Calculated properties

Cu2GaAl3 [Pmmm] by DFT (PBE) -> formation energy -0.01 eV per atom